First-principles data

- amorphous In-Zn-O with In:Zn = 1:1, O atom (neighbours Zn at 1.92 Å (which has 4 O), Zn at 2.01 Å (4 O), In at 2.22 Å (5 O), In at 2.27 Å (6 O)), pristine structure from quench run 7: r2SCAN ΔSCF (remark: not checked against measurements; a learned potential made the glass) EB(O 1s) − ⟨EB(O 1s, defect-free film)⟩ -0.21 eV
- cuprite (Cu₂O), H–vacancy defect pair (Hᵢ–V_O), charge +1, atom: O with 4 Cu at 1.84 to 1.85 Å, 3.6 Å from the defect: HSE06 ΔSCF on r2SCAN geometries (remark: such values missed their lab check; the H fills the vacancy) change in oxygen 1s binding energy from its perfect-crystal value 0.56 eV
- amorphous phase of In-Ga-Zn-O with 1:1:2 cation stoichiometry, O atom (neighbours Ga at 1.82 Å (which has 4 O), Ga at 1.91 Å (4 O), Zn at 1.99 Å (4 O); 3.55 Å from the defect) at interstitial H (charge -1; as H on metal; nearest metals Ga at 1.7 Å, In at 1.9 Å, Zn at 2.8 Å, Zn at 2.9 Å and Zn at 3.2 Å): HSE06 ΔSCF on r2SCAN geometries (remark: not checked against measurements; a learned potential made the glass; usually not the lowest form at this charge; without the cell's charged background, about 0.2 eV higher per unit of positive charge) EB(O 1s) − ⟨EB(O 1s, defect-free film)⟩ 0.27 eV
- InGaZnO₄ in a low-density amorphous state at 4.75 g/cm³, O atom (neighbours Ga at 1.88 Å (which has 4 O), In at 2.07 Å (5 O), In at 2.12 Å (5 O); 2.76 Å from the defect) at an O vacancy with one H 4.1 Å away (charge +1; as H on metal; the missing O was bonded to 2 Ga and 1 Zn; the metals nearest to the vacant site are Zn at 2.0 Å, Ga at 2.5 Å, Ga at 3.3 Å, In at 3.6 Å and In at 3.7 Å): r2SCAN ΔSCF (remark: not checked against measurements; a learned potential made the glass; includes a lasting rearrangement of the glass; without the cell's charged background, about 0.2 eV higher per unit of positive charge) EB(O 1s) − ⟨EB(O 1s, defect-free film)⟩ 0.09 eV
- SiO₂ on a 4H-SiC(11̄00) substrate, O atom (bonded to 1 C at 1.47 Å and 1 Si at 1.65 Å with an angle of 128°; 5.0 Å from the defect's centre; 1.2 Å into the amorphous SiO2 from the interface) at an O vacancy (charge 0; 0.3 Å into the amorphous SiO2 from the interface) in a stack: r2SCAN ΔSCF on HSE06 geometries (remark: atoms' shifts narrowly missed their lab check; one small model of the interface) EB − ⟨EB⟩ for O 1s (average taken inside the amorphous SiO₂ without the defect) -0.32 eV
- α-cristobalite SiO2(101) with 4.9 single silanols per nm², O atom (in C4H11HfO2; bonded to C and Hf; one of 2 alike) of the adsorbed product of the step O-Hf(OEt)3* → O-HfH(OEt)2* + MeCH=O (earlier: Hf(OEt)4 monomer binds at O-H and loses OEt as EtOH), coverage 0.61 per nm²: PBEsol ΔSCF on r2SCAN+rVV10 geometries (remark: not checked against measurements; the product may have lower forms) core-level O 1s binding-energy shift (relative to O bonded to C and Hf in gaseous Hf(OEt)4, a mean over 4 such atoms) 0.23 eV
- amorphous In-Ga-Zn oxide (In:Ga:Zn = 3:1:1), O atom (neighbours Ga at 1.85 Å (which has 4 O), Ga at 1.87 Å (4 O), In at 2.12 Å (5 O); 2.42 Å from the defect) at an O vacancy (charge +2; the missing O was bonded to 2 In and 1 Ga; nearest metals Ga at 2.1 Å, In at 2.2 Å, In at 2.3 Å, In at 3.2 Å and Zn at 3.3 Å): LAK ΔSCF on r2SCAN geometries (remark: not checked against measurements; a learned potential made the glass; includes a lasting rearrangement of the glass; without the cell's charged background, about 0.2 eV higher per unit of positive charge) EB(O 1s) − ⟨EB(O 1s, defect-free film)⟩ 0.66 eV
- m-HfO₂(001)/a-SiO₂ heterostructure, O atom (bonded to 1 Si at 1.62 Å and 1 Hf at 1.97 Å with an angle of 105°; 3.2 Å from the defect's centre; 0.4 Å into the amorphous SiO2 from the interface) at an O vacancy with 2 Al in place of 2 Hf beside it (charge -2; 1.3 Å into the monoclinic HfO2 from the interface) in a stack: PBEsol ΔSCF on HSE06 geometries (remark: atoms' shifts narrowly missed their lab check; one small model of the interface; includes a wider rearrangement of the stack; includes this model's interface dipole) O 1s core-level shift (CLS) referenced to the mean binding energy within the m-HfO₂ in the absence of the defect -1.10 eV, initial-state contribution to the O 1s core-level shift relative to the average line inside defect-free monoclinic HfO₂ -1.73 eV, final-state (screening) contribution to the O 1s binding-energy shift with respect to the mean peak position inside the monoclinic HfO₂ without the defect 0.63 eV
- amorphous In-Ga-O with In:Ga = 1:2, O atom (neighbours Ga at 1.85 Å (which has 5 O), Ga at 1.91 Å (3 O), In at 2.12 Å (6 O); 2.61 Å from the defect) at an O vacancy holding one H (charge -1; as H on metal; the missing O was bonded to 2 Ga; nearest metals Ga at 1.4 Å, Ga at 1.7 Å, Ga at 2.6 Å, In at 2.9 Å and In at 3.5 Å): LAK ΔSCF on r2SCAN geometries (remark: not checked against measurements; a learned potential made the glass; metals trap two of the electrons, and in HSE06 such forms are almost never as stable as charge +1; without the cell's charged background, about 0.2 eV higher per unit of positive charge) EB(O 1s) − ⟨EB(O 1s, defect-free film)⟩ -0.47 eV
- bare GaAs(110) surface, O atom (in OH; bonded to H, and to Ga of the surface) of the adsorbed product of the step H2O → OH* + H* (H2O dissociates at a bond to H), adsorption density 0.74 nm⁻²: HSE06 ΔSCF on r2SCAN+rVV10 geometries (remark: not checked against measurements; the product may have lower forms) O 1s CLS relative to O coordinated to 2 H in an isolated H₂O molecule -4.84 eV
- gaseous tetrachlorooxotungsten (WOCl4), O atom (bonded to W), in the isolated-molecule limit: all-electron r2SCAN ΔSCF on r2SCAN+rVV10 geometries (remark: its lab check passed, but lacked some of these elements) O 1s CLS relative to O coordinated to 2 H in an isolated H₂O molecule -1.02 eV
- orthorhombic Hf0.5Zr0.5O2 between TiN(111) electrodes with 5.6 more O per nm², O atom (bonded to 3 Ti at 2.18 to 2.19 Å and 2 Zr at 2.27 to 2.36 Å; 2.9 Å from the defect's centre; 1.3 Å outside the electrode's outer plane that the polarization points away from) at H on O's site (1.2 Å outside the electrode's outer plane that the polarization points away from) in a stack: LAK ΔSCF on r2SCAN geometries (remark: atoms' shifts narrowly missed their lab check; one small model of the interface; the oxide has a head-to-head domain wall) O 1s chemical shift relative to the same atom in the absence of the defect 0.05 eV
- uncovered (110) face of tungsten, O atom (bonded to C, and to 2 W of the surface) of intact adsorbed RuCpEt(CO)2, adsorption density 0.88 nm⁻²: PBEsol ΔSCF on r2SCAN+rVV10 geometries (remark: not checked against measurements) core-level O 1s binding-energy shift (relative to O bonded to C in gaseous RuCpEt(CO)2, after adding the adsorbate-free surface's work function) -2.20 eV
- amorphous Ga-Zn oxide (Ga:Zn = 5:1), O atom (of a hydroxyl; neighbours Ga at 1.85 Å (which has 4 O), Zn at 2.13 Å (5 O); H at 0.981 Å; 0.98 Å from the defect) at interstitial H (charge -1; as a hydroxyl; nearest metals Ga at 2.3 Å, Ga at 2.5 Å, Ga at 2.6 Å, Zn at 2.7 Å and Ga at 2.9 Å): HSE06 ΔSCF on r2SCAN geometries (remark: a learned potential made the glass; metals trap two of the electrons; without the cell's charged background, about 0.2 eV higher per unit of positive charge) EB(O 1s) − ⟨EB(O 1s, defect-free film)⟩ 0.71 eV
- amorphous Hf0.5Zr0.5O2 on amorphous SiO2, O atom (bonded to 2 Zr at 2.04 to 2.12 Å and 1 Hf at 2.21 Å; 3.5 Å from the defect's centre; 1.3 Å into the amorphous Hf0.5Zr0.5O2 from the interface) at an O vacancy (charge +2; 2.7 Å into the amorphous Hf0.5Zr0.5O2 from the interface) in a stack: r2SCAN ΔSCF on HSE06 geometries (remark: atoms' shifts narrowly missed their lab check; one small model of the interface; includes a wider rearrangement of the stack; atoms move off their sites) EB − ⟨EB⟩ for O 1s (average taken inside the amorphous Hf₀.₅Zr₀.₅O₂ without the defect) 0.80 eV
- bare Co(0001), O atom (in C5MoO5; bonded to C, and to Co of the surface; one of 2 alike) of the adsorbed product of the step Mo(CO)6 → Mo(CO)5* + CO*, coverage 1.19 per nm²: PBEsol ΔSCF on r2SCAN+rVV10 geometries (remark: not checked against measurements; the product may have lower forms) O 1s XPS chemical shift (work function of the adsorbate-free surface added) from O bound to C in gas-phase molybdenum hexacarbonyl -3.64 eV
- W(001)/o-Hf₀.₅Zr₀.₅O₂/W(001) heterostructure with excess O at an areal density of 6.0 nm⁻², O atom (bonded to 3 W at 2.08 to 2.29 Å and 1 Zr at 2.22 Å; 1.4 Å from the defect's centre; 0.3 Å outside the electrode's outer plane that the polarization points towards) at a W vacancy (in the electrode's outer plane that the polarization points towards) in a stack: PBEsol ΔSCF on r2SCAN geometries (remark: atoms' shifts narrowly missed their lab check; one small model of the interface; the stack has a lower, rebuilt form; includes a wider rearrangement of the stack; atoms move off their sites) O 1s chemical shift relative to the same atom in the absence of the defect -0.57 eV, O 1s initial-state shift referenced to the same atom without the defect -0.14 eV, contribution of final-state screening to the oxygen 1s XPS shift compared with the same atom without the defect -0.43 eV
- amorphous phase of In-Ga-Zn-O with 1:4:1 cation stoichiometry, O atom (neighbours Ga at 1.82 Å (which has 4 O), Zn at 1.93 Å (3 O), In at 2.11 Å (6 O)), pristine structure from quench run 4: HSE06 ΔSCF on r2SCAN geometries (remark: not checked against measurements; a learned potential made the glass) EB(O 1s) − ⟨EB(O 1s, defect-free film)⟩ -0.54 eV
- wurtzite GaN, O–Cd defect pair (O_N–Cd_Ga), charge 0, atom: O with 3 Ga at 1.95 to 1.97 Å and 1 Cd at 2.28 Å, part of the defect: HSE06 ΔSCF on r2SCAN geometries (remark: such values missed their lab check) O 1s core-level binding energy shift relative to substitutional O on the N site in charge state +1 -0.78 eV
- amorphous HfO₂ on an amorphous Al₂O₃ substrate, O atom (bonded to 4 Hf at 2.05 to 2.37 Å; 2.3 Å from the defect's centre; 2.4 Å into the amorphous HfO2 from the interface) at interstitial H (charge -1; 3.5 Å into the amorphous HfO2 from the interface) in a stack: HSE06 ΔSCF (remark: atoms' shifts narrowly missed their lab check; one small model of the interface; includes a wider rearrangement of the stack) O 1s chemical shift relative to the same atom in the absence of the defect 0.12 eV
- amorphous HfO2 between W(110) electrodes with 6.2 more O per nm², O atom (bonded to 2 Hf at 2.10 to 2.25 Å and 2 W at 2.14 to 2.28 Å; 2.9 Å from the defect's centre; 1.7 Å into the amorphous HfO2 from the electrode's outer plane) at interstitial H (1.2 Å outside the electrode's outer plane) in a stack: r2SCAN ΔSCF (remark: atoms' shifts narrowly missed their lab check; one small model of the interface; the stack has a lower, rebuilt form; the shift's zero is unsure by a few tenths of an eV) ΔBE(O 1s) vs. the defect-free a-HfO₂ average at 3–5.5 Å from the metal -0.22 eV
- SiO₂/strained-Si₀.₇₅Ge₀.₂₅(110) (in-plane lattice constant of Si), O atom (bonded to 2 Si at 1.62 Å with an angle of 132°; 3.3 Å from the defect's centre; 2.4 Å into the amorphous SiO2 from the interface) at a Si dangling bond (backed by three Si, a centre of the Pb family) with added F (charge 0; 0.1 Å into the Si0.75Ge0.25 from the interface) in a stack: HSE06 ΔSCF (remark: atoms' shifts narrowly missed their lab check; one small model of the interface) EB − ⟨EB⟩ for O 1s (average taken inside the amorphous SiO₂ without the defect) -0.37 eV
- alpha-Al₂O₃ (space group R3̄c), Ge–Ge defect pair (Ge_Al–Ge_Al), charge 0, atom: O with 2 Al at 1.83 to 1.87 Å and 1 Ge at 1.91 Å, 1.9 Å from the defect: r2SCAN ΔSCF (remark: such values missed their lab check) change in oxygen 1s binding energy from its perfect-crystal value -0.35 eV, initial-state contribution to the O 1s core-level shift relative to the perfect crystal 0.17 eV, final-state contribution to the O 1s core-level shift relative to the perfect crystal -0.52 eV
- amorphous phase of In-Ga-Zn-O with 1:2:1 cation stoichiometry, O atom (of a hydroxyl; neighbours Ga at 2.09 Å (which has 5 O), In at 2.13 Å (6 O), In at 2.48 Å (5 O); H at 0.964 Å; 0.96 Å from the defect) at interstitial H (charge -1; as a hydroxyl; nearest metals Ga at 2.3 Å, Ga at 2.4 Å, In at 2.5 Å, Ga at 2.6 Å and In at 2.9 Å): HSE06 ΔSCF on r2SCAN geometries (remark: a learned potential made the glass; metals trap two of the electrons, and in HSE06 such forms are almost never as stable as charge +1; includes a lasting rearrangement of the glass; without the cell's charged background, about 0.2 eV higher per unit of positive charge) EB(O 1s) − ⟨EB(O 1s, defect-free film)⟩ 0.85 eV
- C-type Y₂O₃, Zr–Ge defect pair (Zr_Y–Ge_Y), charge -2, on the Y site with 6 O at 2.25 to 2.33 Å and the Y site with 6 O at 2.28 Å, atom: O with 1 Zr at 1.97 Å and 2 Y at 2.21 to 2.32 Å, 2.0 Å from the defect: HSE06 ΔSCF on r2SCAN geometries (remark: such values missed their lab check) change in oxygen 1s binding energy from its perfect-crystal value -0.96 eV
- amorphous In-Ga-O with In:Ga = 1:1, O atom (neighbours In at 2.02 Å (which has 5 O), In at 2.08 Å (6 O), In at 2.09 Å (5 O)), pristine structure from quench run 6: HSE06 ΔSCF on r2SCAN geometries (remark: not checked against measurements; a learned potential made the glass) EB(O 1s) − ⟨EB(O 1s, defect-free film)⟩ 0.05 eV
- SiO₂-on-silicon system with (111) substrate orientation, O atom (bonded to 2 Si at 1.59 to 1.68 Å with an angle of 148°; 1.6 Å from the defect's centre; 2.0 Å into the amorphous SiO2 from the interface) at a Si dangling bond (backed by two O and one Si) (charge +1; 1.2 Å into the amorphous SiO2 from the interface) in a stack: HSE06 ΔSCF (remark: atoms' shifts narrowly missed their lab check; one small model of the interface) O 1s chemical shift relative to the same atom in the absence of the defect 1.38 eV
- amorphous phase of In-Ga-Zn-O with 5:1:3 cation stoichiometry, O atom (of a hydroxyl; neighbours Zn at 2.15 Å (which has 4 O), In at 2.22 Å (6 O), Zn at 2.33 Å (5 O); H at 0.968 Å; 0.97 Å from the defect) at interstitial H (charge -1; as a hydroxyl; nearest metals Zn at 2.5 Å, Zn at 2.8 Å, In at 2.8 Å, In at 2.8 Å and Zn at 2.8 Å): HSE06 ΔSCF on r2SCAN geometries (remark: a learned potential made the glass; it may ionize in a larger cell; metals trap two of the electrons, and in HSE06 such forms are almost never as stable as charge +1; includes a lasting rearrangement of the glass; without the cell's charged background, about 0.2 eV higher per unit of positive charge) EB(O 1s) − ⟨EB(O 1s, defect-free film)⟩ 1.14 eV
- a-Ga₂O₃, O atom (neighbours Ga at 1.81 Å (which has 4 O), Ga at 1.84 Å (4 O), Ga at 2.03 Å (5 O)), pristine structure from quench run 7: HSE06 ΔSCF on r2SCAN geometries (remark: not checked against measurements; a learned potential made the glass) EB(O 1s) − ⟨EB(O 1s, defect-free film)⟩ 0.49 eV
- amorphous Ga-Zn-O with Ga:Zn = 2:1, O atom (of a hydroxyl; neighbours Ga at 2.00 Å (which has 4 O), Zn at 2.01 Å (4 O), Ga at 2.19 Å (3 O); H at 1.008 Å; 1.01 Å from the defect) at interstitial H (charge -1; as a hydroxyl; nearest metals Ga at 2.5 Å, Zn at 2.5 Å, Ga at 2.5 Å, Ga at 2.7 Å and Ga at 2.8 Å): HSE06 ΔSCF on r2SCAN geometries (remark: a learned potential made the glass; metals trap two of the electrons; without the cell's charged background, about 0.2 eV higher per unit of positive charge) EB(O 1s) − ⟨EB(O 1s, defect-free film)⟩ 1.29 eV
- amorphous Al₂O₃ on an amorphous In₃GaZn₂O₈ substrate, O atom (bonded to 1 H at 0.96 Å, 1 Al at 1.91 Å and 1 In at 2.11 Å; bonded to the added H; 0.6 Å into the amorphous In3GaZn2O8 from the interface) at an In vacancy with added 2 H (charge -1; 2.0 Å into the amorphous In3GaZn2O8 from the interface) in a stack: HSE06 ΔSCF (remark: atoms' shifts narrowly missed their lab check; one small model of the interface) O 1s chemical shift relative to the same atom in the absence of the defect 1.48 eV
- hydroxylated hexagonal La₂O₃(0001) surface at a coverage of 10.0 OH nm⁻², surface O atom (bonded to 3 La, and to C of the adsorbate; 0.3 Å below the adsorbate-free surface's top heavy atom) beside intact adsorbed acetylacetone (enol), adsorption density 0.83 nm⁻²: PBEsol ΔSCF on r2SCAN+rVV10 geometries (remark: its lab check passed, but had no case like this; one of several forms of this termination; the surface is metastable, as it has a lower form; the substrate's O line converged slowly; at best metastable, as a reacted form is lower; a bond of the surface opens; a little less sure, as it converged slowly) ΔBE(O 1s) vs. the substrate peak 1.74 eV